DFT results

## rhombohedral perovskite LaAlO3
r2SCAN results
directionally averaged hole effective mass (harmonic mean): 1.630 mₑ

## trigonal SnO2 (space group P3121), (10-10) in-plane biaxial strain of +1%, no out-of-plane cell relaxation
LDA results
directionally averaged hole effective mass (harmonic mean): 3.436 mₑ
strain-induced change in total energy: -0.115 meV/atom
avg. in-plane stress (+ = tension): 0.309 GPa

## MgZnSe2 (space group P3m1)
LDA results
directionally averaged hole effective mass (harmonic mean): 0.308 mₑ
polycrystalline shear modulus in the Voigt-Reuss-Hill approximation: 20.63 GPa
Young's modulus E in the Hill approximation: 55.36 GPa
elastic constant C11: 88.39 GPa
elastic constant C12: 45.80 GPa

## SrBi2O4, freestanding sheet
PBE results
directionally averaged hole effective mass (harmonic mean): 2.574 mₑ

## zinc-blende ZnS (space group F-43m)
PBEsol results
directionally averaged hole effective mass (harmonic mean): 0.355 mₑ
experimental value: hole mass = 0.59 m_e (zincblende, 300 K)

## trigonal ScAl4GaN6 (space group P3m1)
r2SCAN+rVV10 results
directionally averaged hole effective mass (harmonic mean): 0.848 mₑ

## rhombohedral GaLuO3 (space group R-3)
PBE results
remark: doubtful
directionally averaged hole effective mass (harmonic mean): 1.725 mₑ

## trigonal ordered In0.75Ga0.25Se (space group P3m1), -0.5% strain applied along the [0001] axis
PBE+D3 results
directionally averaged hole effective mass (harmonic mean): 0.111 mₑ

## rhombohedral ScZnInO4 (space group R3m)
AM05 results
directionally averaged hole effective mass (harmonic mean): 1.922 mₑ

## orthorhombic ordered Sn0.25Ge0.25Si0.5O2 (space group Immm), +2% axial strain along [100] at fixed cross-section
LAK results
directionally averaged hole effective mass (harmonic mean): 1.393 mₑ
strain-induced change in total energy: 5.784 meV/atom
uniaxial stress σ (positive in tension): 10.59 GPa

## tetragonal BaPbZr2O6 (space group P4/mmm)
LDA results
remark: doubtful
directionally averaged hole effective mass (harmonic mean): 1.496 mₑ

## HfGeSi2O8 (space group I-4m2), +1% biaxial strain in the (110) plane
PBEsol results
directionally averaged hole effective mass (harmonic mean): 1.891 mₑ
strain-induced change in total energy: 1.874 meV/atom
avg. in-plane stress (+ = tension): 3.187 GPa